First-principles data

RbFeSiO4 [Pna21] / r²SCAN / net magnetic moment μ: 0.00 μB/atom
TiSeS [P-3m1] / PBE+D3(BJ) / volume per atom: 19.1 Å^3/atom
NaLaZr2O6 [Pmm2] / RPBE / computed lowest direct band-gap energy E_dir: 3.802 eV
Hf3ZrSe8 [P-4m2] / GGA-PBEsol / heat of formation: -1.07 eV/atom